First-principles data

crystal; theory; formation energy relative to the atom in crystalline Si [eV]; energy change in the hop [eV]
Si hopping along C(for Si³⁺)-O-Si⁴⁺ at a Si(001)/SiO2 interface, model A (across 5: Si-O-Si 134°); PET-MAD (a learned potential); 1.65; 1.55
B hopping along Si⁰-Si²⁺-O at a Si(001)/SiO2 interface, model A (entry 55: Si-Si 2.37 Å, Si-O-Si 148°); r²SCAN (VASP, relaxed, arrangements: 3); 2.78; -0.842
aluminum transfer across the O–Si(IV)–O unit at the Si(111)/SiO2 boundary (model A, site 3, 117° and 130° Si–O–Si linkages); PET-MAD (a learned potential); 2.39; -0.329
interfacial Pb hop in entry 26 (rough Si(001)/SiO2, path Si(0)-Si(+2)-O, r(Si-Si) = 2.38 Å, θ(Si-O-Si) = 142°); PET-MAD (a learned potential); 1.11; -0.604